DFT results

non-crystalline SiO2 carrying 4.1 OH per nm² of surface, C atom (in a molecule with no bond to the surface; bonded to 2 H, N and C; one of 4 alike) of intact adsorbed SiH2(NEt2)2, adsorbed at an areal density of 0.69/nm² by HSE06 ΔSCF on r²SCAN+rVV10 geometries (remark: not checked against measurements; one small patch, and a learned potential made the glass; the surface is metastable, as it has a lower form) -> core-level C 1s binding-energy shift (relative to C bonded to 2 H, N and C in gaseous SiH2(NEt2)2) -0.18 eV
silicon (100) surface (2×1) whose dimers each carry one hydrogen atom and one OH group, with all the groups on the same side of the row, C atom (in C2HF3O2; bonded to 3 F and C) of reacted CF3COOH (inserted into a surface Si-Si bond), adsorbed at an areal density of 0.85/nm² by r²SCAN ΔSCF on r²SCAN+rVV10 geometries (remark: not checked against measurements; other products may be lower; less sure, as electrons probably drifted into a level that the hole pulls down) -> BE(C 1s) − BE(C 1s, C bonded to 3 F and C in CF3COOH gas) -2.51 eV, C 1s BE shift due to final-state effects (ref. C bound to 3 F and C in CF3COOH vapour) -1.83 eV